r2SCAN+rVV10 run on InCaNaBr₆ (space group P3̄1c) finished: occupation n_5s per In atom = 0.9, mean energy of the filled indium 5s states measured from the valence band edge = -5.51 eV, occupation n_5p per In atom = 1.5, occupation n_4p per Br atom = 5.5, mean energy of the filled bromine 4p states measured from the valence band edge = -1.24 eV